Computed values

| Formula | Symmetry | Theory | V/N [Å³/atom] |
|---|---|---|---|
| orthorhombic BaH$_{2}$I | No. 69 | r2SCAN+rVV10 | 26 |
| tetragonal Sr$_{2}$Ir$_{3}$ZnSn$_{4}$ | No. 115 | r²SCAN | 23 |
| FeNi4Pd | C2/m | r²SCAN | 12 |
| orthorhombic NbVCoPt | No. 47 | r²SCAN | 14 |